Simulation summary

orthorhombic K2PbO3 (potassium plumbate) (Cmc21, #36) was studied in r2SCAN, where its ε_inf equals 3.43, its lowest zone-center optical phonon frequency equals 77 cm-1, its highest Γ-point phonon frequency including LO–TO splitting equals 617 cm-1 and its mean polar phonon frequency equals 178 cm-1.
Within r2SCAN, monoclinic Rb2TeS4 (C2/m, #12) is found to have an ε_inf of 5.66.
Within r2SCAN, ilmenite-type NaNbO3 (R-3) is found to have an ε_inf of 3.74, a lowest zone-center optical phonon frequency of 166 cm-1, a highest Γ-point phonon frequency including LO–TO splitting of 812 cm-1, a lowest polar phonon frequency of 178 cm-1 and a birefringence Δn at zero frequency of 1.79.
tetragonal KBC4N4 (I41/a, #88) was studied in r2SCAN, where its ε_inf equals 2.28.
Within PBE+D3, orthorhombic TaNbO5 (Pmn21, #31) is found to have an ε_inf of 5.11, a lowest zone-center optical phonon frequency of 31 cm-1, a highest Γ-point phonon frequency including LO–TO splitting of 972 cm-1, a summed width of the hyperbolic frequency windows of 776 cm-1 and a lowest polar phonon frequency of 55 cm-1.
Within r2SCAN, InAl3As4 (P-43m) is found to have an ε_inf of 8.95.
rhombohedral KAcO2 (R-3m, #166) was studied in r2SCAN, where its ε_inf equals 3.37, its lowest optical phonon frequency equals 80 cm-1, its highest Γ-point phonon frequency including LO–TO splitting equals 462 cm-1 and its vibrational frequency of potassium moving in phase with its own copies equals 118 cm-1.
Cs2HfF6 (P-3m1) was studied in r2SCAN, where its ε_inf equals 2.29.